Simulation summary

Zn-doped, O-deficient tetragonal ZrO2 (P42/nmc) with Zn on 3.12% of cation sites and compensating vacancies on 1.56% of O sites (fully relaxed Zr31ZnO63 supercell, one special quasi-random structure) was studied in r2SCAN (remark: not checked against measurements), where its short lattice constant of the pseudocubic cell equals 5.095 Å, its intermediate pseudocubic lattice parameter equals 5.095 Å and its longest edge of the pseudocubic cell equals 5.217 Å.

Y-doped, O-deficient tetragonal HfO2 (P42/nmc) with Y on 12.5% of cation sites and compensating vacancies on 3.12% of O sites (polar-phase (111) in-plane lattice, ε∥ = 0%, this phase in its lowest-energy epitaxial orientation, single quasirandom Hf28Y4O62 supercell) was studied in PBEsol (remark: not checked against measurements; the tetragonal cell is distorted, and is tetragonal only on average), where its short lattice constant of the pseudocubic cell equals 5.110 Å, its intermediate pseudocubic lattice parameter equals 5.115 Å and its longest edge of the pseudocubic cell equals 5.117 Å.

Within LDA, non-polar orthorhombic (Pbcn) HfO2 with Zr on 25% of the cation sites, with the dopants filling adjacent cation planes in turn, normal to the polar phase's a axis (variable-cell relaxation to zero stress, Hf24Zr8O64 supercell) is found to have a short lattice constant of the pseudocubic cell of 4.906 Å, an intermediate pseudocubic lattice parameter of 5.146 Å and a longest edge of the pseudocubic cell of 5.632 Å.

Within PBEsol, ZrO2:Sc (Pca2₁, 6.25% cation-site substitution, 1.56% of O sites vacant for charge balance) (polar-phase (001) in-plane lattice, ε∥ = +1%, this phase in its lowest-energy epitaxial orientation, single quasirandom Zr30Sc2O63 supercell) (remark: not checked against measurements) is found to have a short lattice constant of the pseudocubic cell of 5.024 Å, an intermediate pseudocubic lattice parameter of 5.100 Å and a longest edge of the pseudocubic cell of 5.299 Å.

P21/c-phase ZrO2 doped with silicon (3.12% of cations) and containing uncompensated oxygen vacancies (3.12% of oxygen sites) (fully relaxed Zr31SiO62 supercell, one special quasi-random structure) was studied in r2SCAN (remark: not checked against measurements), where its short lattice constant of the pseudocubic cell equals 5.160 Å, its intermediate pseudocubic lattice parameter equals 5.200 Å and its longest edge of the pseudocubic cell equals 5.338 Å.

La-doped, O-deficient tetragonal Hf0.75Zr0.25O2 (P42/nmc) with La on 6.25% of cation sites and compensating vacancies on 1.56% of O sites (fully relaxed Hf23Zr7La2O63 supercell, one special quasi-random structure) was studied in r2SCAN+rVV10 (remark: not checked against measurements; the tetragonal cell is distorted, and is tetragonal only on average; the atoms moved further after the cell was relaxed, which leaves some stress), where its short lattice constant of the pseudocubic cell equals 5.110 Å, its intermediate pseudocubic lattice parameter equals 5.119 Å and its longest edge of the pseudocubic cell equals 5.175 Å.

tetragonal (P42/nmc) ZrO2 with Sc on 12.5% of the cation sites and F on 6.25% of the anion sites (stress-free, one quasi-random Zr28Sc4O60F4 cell) was studied in PBEsol (remark: not checked against measurements; the tetragonal cell has distorted in this method), where its short lattice constant of the pseudocubic cell equals 5.076 Å, its intermediate pseudocubic lattice parameter equals 5.083 Å and its longest edge of the pseudocubic cell equals 5.198 Å.

tetragonal (P42/nmc) Hf0.5Zr0.5O2 doped with 3.12 at.% Ti (cation basis) (fully relaxed Zr16Hf15TiO64 supercell, one special quasi-random structure) was studied in LDA (remark: not checked against measurements), where its short lattice constant of the pseudocubic cell equals 5.013 Å, its intermediate pseudocubic lattice parameter equals 5.016 Å and its longest edge of the pseudocubic cell equals 5.101 Å.

tetragonal (P42/nmc) HfO2 with Ta on 12.5% of the cation sites and compensating vacancies on 3.12% of the cation sites (stress-free, one quasi-random Hf27Ta4O64 cell) was studied in r2SCAN (remark: not checked against measurements; the tetragonal cell is distorted, and is tetragonal only on average), where its short lattice constant of the pseudocubic cell equals 5.048 Å, its intermediate pseudocubic lattice parameter equals 5.065 Å and its longest edge of the pseudocubic cell equals 5.214 Å.

Within HSE06, monoclinic (P21/c) Hf0.5Zr0.5O2 with Ga on 6.25% of the cation sites and compensating vacancies on 1.56% of the O sites (stress-free, one quasi-random Hf15Zr15Ga2O63 cell) (remark: not checked against measurements) is found to have a short lattice constant of the pseudocubic cell of 5.137 Å, an intermediate pseudocubic lattice parameter of 5.157 Å and a longest edge of the pseudocubic cell of 5.317 Å.

Mo:ZrO2, tetragonal P42/nmc, 6.25% cation-site substitution with 3.12% cation-site vacancies as charge compensation (fully relaxed Zr29Mo2O64 supercell, one special quasi-random structure) was studied in LDA (remark: not checked against measurements), where its short lattice constant of the pseudocubic cell equals 5.029 Å, its intermediate pseudocubic lattice parameter equals 5.044 Å and its longest edge of the pseudocubic cell equals 5.124 Å.

Within HSE06, m-phase ZrO2 (P21/c) with a germanium content of 25% of all cations (fully relaxed Zr24Ge8O64 supercell, one special quasi-random structure) (remark: not checked against measurements; the monoclinic phase is strongly distorted) is found to have a short lattice constant of the pseudocubic cell of 5.025 Å, an intermediate pseudocubic lattice parameter of 5.038 Å and a longest edge of the pseudocubic cell of 5.386 Å.

Within LDA, Ce-doped t-HfO2 (P42/nmc) at 12.5% of cation sites, with dopants filling successive neighbouring cation planes perpendicular to the polar-phase c axis (variable-cell relaxation to zero stress, Hf28Ce4O64 supercell) (remark: the tetragonal cell is distorted, and is tetragonal only on average) is found to have a short lattice constant of the pseudocubic cell of 5.077 Å, an intermediate pseudocubic lattice parameter of 5.089 Å and a longest edge of the pseudocubic cell of 5.108 Å.

Within PBEsol, non-polar orthorhombic (Pbcn) HfO2 with Y on 6.25% of the cation sites and Nb on 6.25% of the cation sites (stress-free, one quasi-random Hf28Y2Nb2O64 cell) (remark: not checked against measurements) is found to have a short lattice constant of the pseudocubic cell of 4.922 Å, an intermediate pseudocubic lattice parameter of 5.204 Å and a longest edge of the pseudocubic cell of 5.718 Å.

Hf0.5Zr0.5O2 (Pbcn, SG 60) (polar-phase (111) in-plane lattice, ε∥ = +3%, this phase in its lowest-energy epitaxial orientation, single quasirandom Hf16Zr16O64 supercell) was studied in r2SCAN+rVV10 (remark: not checked against measurements), where its short lattice constant of the pseudocubic cell equals 5.041 Å, its intermediate pseudocubic lattice parameter equals 5.210 Å and its longest edge of the pseudocubic cell equals 5.574 Å.

Within r2SCAN, tetragonal (P42/nmc) ZrO2 doped with 3.12 at.% Ti (cation basis) (fully relaxed Zr31TiO64 supercell, one special quasi-random structure) (remark: not checked against measurements) is found to have a short lattice constant of the pseudocubic cell of 5.087 Å, an intermediate pseudocubic lattice parameter of 5.087 Å and a longest edge of the pseudocubic cell of 5.225 Å.

t-phase (P42/nmc) ZrO2 with Ge dopants on 3.12% of cation sites and non-charge-compensating vacancies on 3.12% of O sites (fully relaxed Zr31GeO62 supercell, one special quasi-random structure) was studied in LDA (remark: not checked against measurements), where its short lattice constant of the pseudocubic cell equals 5.033 Å, its intermediate pseudocubic lattice parameter equals 5.034 Å and its longest edge of the pseudocubic cell equals 5.093 Å.

tetragonal P42/nmc Hf0.5Zr0.5O2 with Al and Ta substituting 12.5% and 12.5% of the cations, respectively (fully relaxed Hf12Zr12Al4Ta4O64 supercell, one special quasi-random structure) was studied in r2SCAN (remark: not checked against measurements; the tetragonal cell is distorted, and is tetragonal only on average), where its short lattice constant of the pseudocubic cell equals 5.025 Å, its intermediate pseudocubic lattice parameter equals 5.059 Å and its longest edge of the pseudocubic cell equals 5.254 Å.

Y-doped m-HfO2 (P21/c), 6.25 cat% Y, with 1.56% compensating O vacancies (polar-phase (001) in-plane lattice, ε∥ = -3%, this phase in its lowest-energy epitaxial orientation, single quasirandom Hf30Y2O63 supercell) was studied in r2SCAN (remark: not checked against measurements), where its short lattice constant of the pseudocubic cell equals 4.894 Å, its intermediate pseudocubic lattice parameter equals 5.103 Å and its longest edge of the pseudocubic cell equals 5.423 Å.

Within LDA, antipolar HfO2 (orthorhombic, Pbca, No. 61) with site occupancies of 12.5% V (cation) and 6.25% N (anion) (fully relaxed Hf28V4O60N4 supercell, one special quasi-random structure) (remark: not checked against measurements) is found to have a short lattice constant of the pseudocubic cell of 4.906 Å, an intermediate pseudocubic lattice parameter of 4.976 Å and a longest edge of the pseudocubic cell of 5.139 Å.

Sr-doped m-Hf0.5Zr0.5O2 (P21/c), 3.12 cat% Sr, with 1.56% compensating O vacancies (polar-phase (111) in-plane lattice, ε∥ = -1%, this phase in its lowest-energy epitaxial orientation, single quasirandom Zr16Hf15SrO63 supercell) was studied in PBEsol (remark: not checked against measurements; the monoclinic phase is strongly distorted), where its short lattice constant of the pseudocubic cell equals 5.066 Å, its intermediate pseudocubic lattice parameter equals 5.164 Å and its longest edge of the pseudocubic cell equals 5.375 Å.

Within PBEsol, antipolar Pbca-Hf0.5Zr0.5O2 with 9.38% of the host cations replaced by cerium (fully relaxed Zr15Hf14Ce3O64 supercell, one special quasi-random structure) is found to have a short lattice constant of the pseudocubic cell of 5.052 Å, an intermediate pseudocubic lattice parameter of 5.102 Å and a longest edge of the pseudocubic cell of 5.256 Å.

tetragonal (P42/nmc) ZrO2 with Sc on 3.12% of the cation sites and F on 1.56% of the anion sites (stress-free, one quasi-random Zr31ScO63F cell) was studied in r2SCAN (remark: not checked against measurements), where its short lattice constant of the pseudocubic cell equals 5.093 Å, its intermediate pseudocubic lattice parameter equals 5.093 Å and its longest edge of the pseudocubic cell equals 5.226 Å.

Within LDA, monoclinic (P21/c) HfO2 with Si on 6.25% of the cation sites, with the dopants filling adjacent cation planes in turn, normal to the polar phase's b axis (stress-free, Hf30Si2O64 cell) (remark: not checked against measurements) is found to have a short lattice constant of the pseudocubic cell of 5.032 Å, an intermediate pseudocubic lattice parameter of 5.081 Å and a longest edge of the pseudocubic cell of 5.255 Å.

Within r2SCAN, tetragonal (P42/nmc) HfO2 with La on 6.25% of the cation sites and compensating vacancies on 1.56% of the O sites (clamped to the polar phase's (111) plane at -1% biaxial strain, in its own lowest orientation, one quasi-random Hf30La2O63 cell) (remark: not checked against measurements; the tetragonal cell is distorted, and is tetragonal only on average) is found to have a short lattice constant of the pseudocubic cell of 5.115 Å, an intermediate pseudocubic lattice parameter of 5.125 Å and a longest edge of the pseudocubic cell of 5.164 Å.

tetragonal (P42/nmc) ZrO2 with Sr on 6.25% of the cation sites and compensating vacancies on 3.12% of the O sites, with the dopants filling adjacent cation planes in turn, normal to the polar phase's b axis (stress-free, Zr30Sr2O62 cell) was studied in PBEsol (remark: not checked against measurements), where its short lattice constant of the pseudocubic cell equals 5.119 Å, its intermediate pseudocubic lattice parameter equals 5.122 Å and its longest edge of the pseudocubic cell equals 5.135 Å.

Within r2SCAN, Sb-doped m-Hf0.5Zr0.5O2 (P21/c), 12.5 cat% Sb, with 3.12% compensating O vacancies (fully relaxed Hf14Zr14Sb4O62 supercell, one special quasi-random structure) (remark: not checked against measurements) is found to have a short lattice constant of the pseudocubic cell of 5.182 Å, an intermediate pseudocubic lattice parameter of 5.182 Å and a longest edge of the pseudocubic cell of 5.402 Å.

Within HSE06, tetragonal (P42/nmc) ZrO2 with Ga on 12.5% of the cation sites and F on 6.25% of the anion sites (stress-free, one quasi-random Zr28Ga4O60F4 cell) (remark: not checked against measurements; the tetragonal cell is distorted, and is tetragonal only on average) is found to have a short lattice constant of the pseudocubic cell of 5.061 Å, an intermediate pseudocubic lattice parameter of 5.063 Å and a longest edge of the pseudocubic cell of 5.257 Å.

lanthanum-doped monoclinic Hf0.5Zr0.5O2, S.G. P21/c, 6.25% cation-site doping, O-site vacancies 1.56% compensating and 1.56% uncompensated (fully relaxed Hf15Zr15La2O62 supercell, one special quasi-random structure) was studied in HSE06 (remark: not checked against measurements), where its short lattice constant of the pseudocubic cell equals 5.152 Å, its intermediate pseudocubic lattice parameter equals 5.221 Å and its longest edge of the pseudocubic cell equals 5.325 Å.

Cr-doped m-Hf0.5Zr0.5O2 (P21/c), 6.25 cat% Cr, with 1.56% compensating O vacancies (fully relaxed Hf15Zr15Cr2O63 supercell, one special quasi-random structure) was studied in LDA (remark: not checked against measurements), where its short lattice constant of the pseudocubic cell equals 5.062 Å, its intermediate pseudocubic lattice parameter equals 5.127 Å and its longest edge of the pseudocubic cell equals 5.238 Å.

Within LDA, polar orthorhombic (Pca21) ZrO2 with Ti on 6.25% of the cation sites (clamped to the polar phase's (001) plane at -3% biaxial strain, in its own lowest orientation, one quasi-random Zr30Ti2O64 cell) (remark: not checked against measurements) is found to have a short lattice constant of the pseudocubic cell of 4.845 Å, an intermediate pseudocubic lattice parameter of 5.045 Å and a longest edge of the pseudocubic cell of 5.255 Å.

Within r2SCAN, Pb-doped, O-deficient tetragonal ZrO2 (P42/nmc) with Pb on 6.25% of cation sites and compensating vacancies on 3.12% of O sites (fully relaxed Zr30Pb2O62 supercell, one special quasi-random structure) (remark: not checked against measurements) is found to have a short lattice constant of the pseudocubic cell of 5.126 Å, an intermediate pseudocubic lattice parameter of 5.175 Å and a longest edge of the pseudocubic cell of 5.175 Å.